Computed values

| compound | symmetry | case | functional | remark | result |
|---|---|---|---|---|---|
| SiO2(101) (α-cristobalite, 4.9 single silanols/nm²) | - | band of the torsion of OH bonded to Si (mixed with the Si-O stretch of OH bonded to Hf and Si; one mode per cell) at the reacting site after the step O-HfCl2(OH)* + H2O → O-HfCl(OH)2* + HCl (earlier: HfCl4 binds at O-H and loses Cl as HCl, then H2O replaces the grafted group's Cl with OH, releasing HCl), slab model with a cell area of 1.6 nm² | r²SCAN+rVV10 | not checked against measurements; the product may have lower forms | infrared intensity (per cell, field normal to the surface) 22 km/mol |
| ZrO2/SiO2 on a (001)-oriented silicon substrate | - | interstitial H (charge +1; 7.8 Å into the Si from the Si/SiO2 interface at the channel's lower face; nearest its centre are H at 0.0 Å, Si at 1.6 Å and Si at 1.6 Å) in a stack | PBEsol on HSE06 geometries | atoms' shifts narrowly missed their lab check; one small model of the interface | initial-state Si 2p binding-energy shift caused by the defect (mean over 2 atoms 1.6 Å from the defect's centre) 0.83 eV; initial-state Si 2p binding-energy shift caused by the defect (mean over 3 atoms 3.0 Å from the defect's centre) 0.30 eV; initial-state Si 2p binding-energy shift caused by the defect (mean over 3 atoms 3.1 Å from the defect's centre) 0.31 eV; initial-state Si 2p binding-energy shift caused by the defect (one atom 3.8 Å from the defect's centre) 0.26 eV; initial-state Si 2p binding-energy shift caused by the defect (mean over 3 atoms 3.9 Å from the defect's centre) 0.24 eV; initial-state Si 2p binding-energy shift caused by the defect (mean over 3 atoms 4.0 Å from the defect's centre) 0.25 eV |
| SiC (silicon carbide) | No. 216 | Sn_Si at the Si core of the Lomer edge dislocation, Burgers vector 1/2⟨110⟩, line along ⟨110⟩, glide plane (001), core structure: 5/7 ring, one defect per 12.3 Å of line | r2SCAN meta-GGA | this method missed its lab check in Si; the crystal between the cell's cores is strongly sheared | binding energy to the dislocation (positive if they attract, charge 0) 1.45 eV |
| W (tungsten) | No. 229 | Ge solute substituting for W at the edge dislocation with Burgers vector 1/2⟨111⟩, dislocation with b = 1/2⟨111⟩ lying along ⟨112⟩ in the (110) slip plane, defect–image distance 7.7 Å along the line | DFT (PBEsol) | - | distance of its best site from the core's centre 0.7 Å |
| second intermediate in the aqueous cleavage of the Si-O bond of Si(CH3)F2-OSiH3 (a cluster model of a low-k organosilicate) by water (helped by H3PO4) | - | 3 further explicit waters, etchant at 1 mol/L, associative path; at this point: adduct | ωB97M-V/SMD//B3LYP-D4 | - | Si-O Wiberg bond order (bond to the leaving group) 0.46; intrinsic atomic orbital charge on the central Si 1.87 e; intrinsic atomic orbital charge on the leaving O -0.97 e |
| diamond(100)(2×1) with a single H on every dimer atom | - | etch step (*C)2(*CH)CH + HCl(g) → (*C)(*CH)CHCl + *CH (HCl breaking the C-C back bond), lateral cell size: 1.01 nm² | rev-vdW-DF2//r²SCAN+rVV10 | r2SCAN+rVV10 missed its lab check on barriers | activation barrier (from the adsorbed state) 3.80 eV; transition-state energy (relative to the separated reactants) 3.67 eV; reverse barrier 0.32 eV; overall barrier (largest rise from any state to a later one) 3.80 eV |
| amorphous HfO2 with 6.7 OH per nm² | - | band of the O-H stretch of OH bonded to two Hf (one mode per cell) at the reacting site before the step O-H* + HfCl4 → O-HfCl3* + HCl, 1.2 nm² cell | rev-vdW-DF2 | such values missed their lab check in r2SCAN+rVV10; one small patch, and a learned potential made the glass | harmonic wavenumber 3687 cm-1 |
| B on Si's site with added H near the interface of pseudomorphic Si0.75Ge0.25 on Si(001) | - | located in Si0.75Ge0.25, interface 1 at a distance of 0.7 Å | HISS | one site in one model; shallow levels aren't counted | stable charge across the gap of Si0.75Ge0.25 0.00 e |
| single Al adatom at a close-packed step of fcc Co(100) | - | - | transition-state theory on RPBE | the same calculation in r2SCAN+rVV10 missed its lab check on barriers | rate per path of hopping on the terrace (25 °C) 57000 s⁻¹; rate per path of hopping on the terrace (100 °C) 2.3e+06 s⁻¹; rate per path of hopping on the terrace (250 °C) 1.5e+08 s⁻¹; rate per path of hopping on the terrace (400 °C) 1.6e+09 s⁻¹ |
| a Si dangling bond (backed by three Si) with added NH2 near the interface of SiO2 on Si0.75Ge0.25(001) strained to Si | - | 0.8 Å into the Si0.75Ge0.25 from interface 2 | HSE06 hybrid DFT | one site in one model; its depth differs with its charge | net spin moment (charge state 0) 0.00 μB |
| a-InZnO (In:Zn = 1:2) | - | O atom (bonded to 2 In and 2 Zn; 1.99 Å from the defect) at interstitial H (charge -1; as a hydroxyl; nearest metals Zn at 2.5 Å, Zn at 2.6 Å, Zn at 2.6 Å, In at 2.7 Å and In at 2.7 Å) | LAK on r²SCAN geometries | such values missed their lab check; a learned potential made the glass; it may ionize in a larger cell; metals trap two of the electrons, and in HSE06 such forms are almost never as stable as charge +1; includes a lasting rearrangement of the glass | quadrupole coupling C_Q of ¹⁷O 2.39 MHz |
| 2H-WS2 | P63/mmc | C on S's site next to Mo on W's site, 2H polytype, at the measured lattice, charge 0, Cs symmetry, local vibrational mode: the highest of 5 | r2SCAN meta-GGA | - | isotope shift of the harmonic wavenumber (¹³C in place of ¹²C at the defect's C) -25.1 cm-1 |
| rutile titanium dioxide | No. 136 | Ni_Ti, total magnetization (μB): 1 for q = -1, 2 for q = -2 | HISS + one-dimensional multiphonon theory with HSE06 coupling | depends on the cell's size; such values missed their lab check badly, and real capture can be far faster | direct multiphonon capture cross-section at 300 K (electron capture at charge -1) 4.4e-20 cm² |
| Ti substituting for Si at the coincidence interface of tetragonal MoSi2(110) with Ta-terminated WC-type TaN(0001) | - | substituting on the most compressed Si site, one solute atom per 0.71 nm², matched at 4:9 surface cells, rotated by 0.1°, TaN strained by 2.8% and 2.5% | r2SCAN meta-GGA | not checked against measurements; an idealized interface, with no sites tried inside the TaN | segregation energy from a substitutional site in bulk MoSi2 (negative if bound) 0.03 eV |
| adsorbate-free Ta (110) facet | - | surface Ta atom (bonded to 10 Ta, and to 2 C and 2 O of the adsorbate; level with the adsorbate-free surface's top heavy atom) beside reacted W(CO)6 (split into C5O5W (on Ta) and CO (on Ta)), 0.81 nm⁻² coverage | RPBE ΔSCF on r²SCAN+rVV10 geometries | its lab check passed, but had no case like this; other products may be lower | core-level Ta 4f7/2 binding energy (from the Fermi level, calibrated to one measured line) 22.33 eV; core-level Ta 4f7/2 binding-energy shift (relative to the substrate's own line) 0.77 eV |
| aqueous conversion of [Zr(C6H4NO2)(OH)3(H2O)] (distorted octahedral, singlet, ligand bound by 1 carboxyl O and 1 ring N) to [Zr(C6H4NO2)(OH)3] (trigonal bipyramidal, singlet, ligand bound by 1 carboxyl O and 1 ring N) | - | balanced by liquid water; ligand, in any protonation state: picolinate | ωB97M-V/SMD//B3LYP-D4 with no outer waters | not checked against measurements | standard Gibbs energy change at 25 °C 22.3 kJ/mol |
| MoOCl adsorbed on Si-terminated Mo3Si(110) precovered with 11.8 O per nm² | - | periodic surface cell of 1.35 square nanometres | rev-vdW-DF2 | the surface itself rearranges; the layer rearranges into a higher form than its reference, and a lower one may exist; the layer has a lower arrangement that the search missed | net Bader charge on the adsorbate -0.72 e; work function change on adsorption 0.12 eV; highest harmonic wavenumber of the adsorbate 656 cm-1 |
| gaseous MnH(CO)5 | - | name: pentacarbonylhydridomanganese | binary-encounter-Bethe (BEB) theory on G0W0 levels//ωB97X-D3(BJ) | not checked against measurements | peak total electron-impact ionization cross section 19.0 Å²; electron energy at the peak of the ionization cross section 96 eV |
| RuAl (ruthenium aluminide) | No. 221 | scandium diffusing by the vacancy mechanism, substitutional on the Al site, paired with V_Al | RPBE on r²SCAN geometries | not checked against measurements; a structure wasn't relaxed in its final electronic state; the vacancy wasn't relaxed in its final electronic state; in the lowest pair an atom of Ru has filled the Al vacancy and left its own site empty | solute-vacancy binding energy (positive if they attract) 0.17 eV |
| cristobalite-like germanium diselenide | No. 122 | Ti_i | r²SCAN+rVV10 | a lower state may be missing; the spin is unsure | unpaired electrons (charge +3) 1; unpaired electrons (charge +2) 2; unpaired electrons (charge 0) 2; unpaired electrons (charge -1) 1; unpaired electrons (charge -2) 0.0; unpaired electrons (charge -3) 1 |
| polar orthorhombic ZrO2 (space group Pca2_1) with 12.5% of the cations replaced by La and 6.25% by Mo | - | unstressed, one Zr26La4Mo2O64 special quasi-random structure, single-domain, long axis labelled 1, positive 3 along the polarization relative to the fluorite parent phase | r²SCAN+rVV10 | - | clamped-ion piezoelectric constant e33 0.59 C/m²; internal-strain part of the piezoelectric constant e33 -2.74 C/m²; clamped-ion elastic constant C33 403 GPa |
| reaction Ir(MeCp)(cod)* → Ir(cyclo[C(CH2)CHCHCHCH])(cod)* + H* on Ir(111) precovered with 7.4 O per nm² | - | 1.61 nm² cell, cod: 1,5-cyclooctadiene | optB88-vdW//rev-vdW-DF2 | the same calculation in rev-vdW-DF2 missed its lab check on clean surfaces' barriers; any barrier to entering the layer is left out | energy of the transition state relative to the gas-phase reactant -0.27 eV |
| H interstitial near the amorphous Al2O3/bixbyite In2O3(001) interface | - | 0.9 Å into the bixbyite In2O3 from interface 1, bonded to 1 O at charge +1, bonded to 1 Al + 1 In at charge -1 | HISS | one site in one model; shallow levels aren't counted; includes a wider rearrangement of the stack; its depth differs with its charge | stable charge across the gap of bixbyite In2O3 1 e |
| Ru | P63/mmc | randomly placed Ga atoms on Ru sites, 3.1 per 100 lattice sites, atoms at rest, averaged over directions | LDA + Kubo-Greenwood on PBEsol geometries | - | residual resistivity 20.2 μΩ cm; residual resistivity per defect concentration 6.5 μΩ cm per % of sites |